Simulation summary

monoclinic zirconium dioxide, carbon at the oxygen position adjacent to chlorine at the oxygen position (CO–ClO), charge -2, spin 1/2, on the O site with 4 Zr at a mean 2.21 Å and the O site with 3 Zr at a mean 2.09 Å, about C1 symmetry, nucleus: Cl with 3 Zr at 2.41 to 2.64 Å, 2 O at 2.63 to 2.69 Å and 1 C at 2.72 Å, part of the defect, 2.41 Å from the atom with the most spin / PBEsol on HSE06 geometries / ³⁵Cl quadrupole coupling constant: 11.8 MHz / ∫(ρ↑ − ρ↓) dV over the atom's Voronoi cell: 0.014 electrons